Simulation summary

wurtzite AlN (P63mc), Mo on Al's site, charge -1, spin 2, about C1 symmetry, nucleus: Al with 4 N at 1.82 to 1.91 Å, 3.11 Å from the atom with the most spin | r2SCAN on HSE06 geometries | aluminum-27 nuclear quadrupole coupling eQV_zz/h -4.83 MHz | integrated spin magnetization in the atom's Voronoi volume 0.052 electrons